DFT results

Zr3TiSe12 [Cm] by HSE06+D3 => mean bond length at the Zr site for 8-fold coordination 2.760 angstrom, mean bond length at the Ti site for 8-fold coordination 2.674 angstrom
W$_{2}$Ca$_{2}$N$_{5}$ [C2/m] by r2SCAN+D3(BJ) => enthalpy of formation -0.97 eV per atom
V$_{2}$Hf$_{3}$Se$_{10}$ [P$\bar{1}$], substitutional sulfur on the selenium site (site 4 of 5), 1-in-20 replacement by rVV10 (remark: doubtful: the cells may differ in a second way, such as a distortion that only some of them made, so their differences needn't come from the stated change) => density of states N(E) averaged over approximately E$_{F}$ ± 0.4 eV 0.434 states/eV per atom, spin polarization near the Fermi level 64.97 %, total magnetization of the cell 4.497 μ_B, largest on-site spin moment 1.294 μ_B
Sc$_{5}$Si$_{3}$ [P6$_{3}$/mcm], substitutional germanium on the scandium site (8-fold site), 1-in-20 replacement by GGA-PBEsol => density of states N(E) averaged over approximately E$_{F}$ ± 0.4 eV 0.696 states/eV per atom
Co2B2O5 [P-1] by GGA-PBEsol => largest on-site spin moment 2.539 μ_B
FeLiSi$_{2}$O$_{6}$ pyroxene [C2/c], substitutional germanium on the iron site, 1-in-4 replacement by HSE (remark: not the ground state) => calculated largest gap near E$_{F}$ 1.677 eV, calculated electronic gap between occupied and empty levels 1.326 eV, total magnetization of the cell 14 μ_B, largest on-site spin moment 4.119 μ_B
Hg$_{2}$CdS$_{3}$ [C2], neutral interstitial copper, supercell size: 24 atoms, reference: pure elements by rVV10 => formation enthalpy 1.14 eV
GaZnTi [P6$_{3}$/mmc], (11$\bar{2}$0) surface, 6.3 Å thick film by GGA-PBEsol => specific surface energy 1.68 J/m²
silicon monotelluride (SiTe) [Cmc2$_{1}$] by HSE06+D3(BJ) => calculated largest gap near E$_{F}$ 1.325 eV, calculated electronic gap between occupied and empty levels 1.325 eV; vs measured: SiTe (amorphous): optical gap 1.24 eV (mobility edge to mobility edge transition, pump-probe reflectivity)
scandium(II) oxide (ScO) [R$\bar{3}$m], (11$\bar{2}$0) surface, 9.8 Å thick film by r2SCAN+D3(BJ)-ATM => specific surface energy 1.37 J/m²
Al$_{3}$Ga$_{3}$N$_{5}$P [Pm], neutral missing nitrogen atom (site 5 of 5), supercell size: 24 atoms, reference: pure elements by HSE (remark: doubtful: it includes the strain energy of another functional's geometry) => formation enthalpy 4.17 eV
L12 Pt$_{3}$Co, substitutional rhodium on the cobalt site, 1-in-8 replacement by r2SCAN+rVV10 => density of states N(E) averaged over approximately E$_{F}$ ± 0.4 eV 0.864 states/eV per atom, spin polarization near the Fermi level -15.40 %, largest on-site spin moment 2.292 μ_B
orthorhombic dysprosium orthoaluminate by GGA-PBEsol => a 5.313 angstrom, b lattice parameter 7.386 angstrom, c-axis lattice parameter 5.171 angstrom, volumetric mass density 7.772 g/cc, mean NN distance 1.968 angstrom, shortest interatomic distance d$_{min}$ 1.900 angstrom; vs measured: density 7.702 g/cm³ (perovskite, from unit-cell volume)
Ga$_{2}$Ni$_{2}$Ca [P4/nmm], (100) surface, 4.1 Å thick film by mBEEF (remark: doubtful: it includes the strain energy of another functional's geometry) => specific surface energy 1.06 J/m²
ordered Mg$_{0.4}$Zn$_{0.6}$Te [I$\bar{4}$m2], (100) surface, 4.4 Å thick film by HSE => calculated VBM–CBM gap 3.23 eV
Cd$_{3}$PCl$_{3}$ [Pm], substitutional nitrogen on the phosphorus site, 1-in-4 replacement by HSE (remark: doubtful: it includes the strain energy of another functional's geometry) => substitution energy E$_{sub}$ 1.69 eV
Ir$_{2}$Ta [I4$_{1}$/amd], (101) surface, 7.7 Å thick film by HSE03 => E$_{vac}$ − E$_{F}$ 4.54 eV
CoRh$_{2}$Fe [I$\bar{4}$m2], (100) surface, 7.3 Å thick film by MACE-MPA-0 (machine-learned potential) => specific surface energy 2.28 J/m²
CrCuBaTe$_{3}$ [P2$_{1}$/m], (010) surface, 10.5 Å thick film by r2SCAN+rVV10 => largest on-site spin moment 3.414 μ_B
HfTe [P$\bar{6}$m2], (11$\bar{2}$0) surface, 11.1 Å thick film by DFT-LDA => E$_{vac}$ − E$_{F}$ 3.73 eV
double perovskite MoLa$_{2}$LiO$_{6}$ by vdW-DF2 => largest on-site spin moment 0.703 μ_B
GaZn$_{2}$Rh [P4/mmm], substitutional copper on the rhodium site, 1-in-8 replacement by r²SCAN => density of states N(E) averaged over approximately E$_{F}$ ± 0.4 eV 0.333 states/eV per atom
Nb2Ru3Al [P4/mmm], neutral Nb-on-Ru antisite (8-fold site), 24-atom cell, from the pure elements by TM (remark: doubtful: it includes the strain energy of another functional's geometry) => formation enthalpy -0.28 eV
WNi3 [P63/mmc], (0001) surface, 4.2 Å film by r²SCAN => density of states N(E) averaged over approximately E$_{F}$ ± 0.2 eV 0.681 states/eV per atom
Pd$_{6}$Ca$_{2}$Ge$_{3}$ [P$\bar{6}$2m] by r2SCAN+SOC (remark: doubtful: it includes the strain energy of another functional's geometry) => enthalpy of formation -0.66 eV per atom
Zn$_{2}$PdTa [P4/mmm], (110) surface, 6.1 Å thick film by MS-PBEl (remark: doubtful: the k-mesh, or the interpolation on it, may be too coarse) => E$_{vac}$ − E$_{F}$ 4.34 eV
PdO$_{2}$F$_{2}$ [P$\bar{1}$], neutral missing oxygen atom (site 1 of 2), supercell size: 30 atoms, reference: pure elements by HSE (remark: doubtful: it includes the strain energy of another functional's geometry) => formation enthalpy 0.52 eV
InPtY$_{2}$ [P4/mmm], (110) surface, 10.0 Å thick film by r²SCAN => E$_{vac}$ − E$_{F}$ 3.36 eV
GaCo$_{3}$Fe$_{2}$ [P$\bar{3}$m1], (10$\bar{1}$0) surface, 6.9 Å thick film by r2SCAN+rVV10 (remark: doubtful: it includes the strain energy of another functional's geometry) => specific surface energy 2.96 J/m²
PdNb [C2/m] by GGA-PBEsol (remark: without LO-TO splitting) => highest phonon wavenumber at q = 0 (without LO–TO splitting) 215 1/cm
Ga$_{2}$Ca$_{2}$Sr [I4/mmm], substitutional lanthanum on the strontium site, 1-in-5 replacement by r2SCAN+SOC => substitution energy E$_{sub}$ -0.12 eV
GaMn$_{4}$Hf [F$\bar{4}$3m], substitutional cadmium on the gallium site, 1-in-4 replacement by MS-PBEl (remark: doubtful: the result may owe much to the strain of another method's geometry) => density of states N(E) averaged over approximately E$_{F}$ ± 0.4 eV 1.162 states/eV per atom, spin polarization near the Fermi level -14.30 %, total magnetization of the cell 34.38 μ_B, largest on-site spin moment 2.386 μ_B